DFT results

Within HSE, cubic WVNbTi (F4̄3m) (+1.5% biaxial strain in the (001) plane) is found to have a lowest zone-centre optic mode frequency (negative when imaginary) of 144.4 cm-1.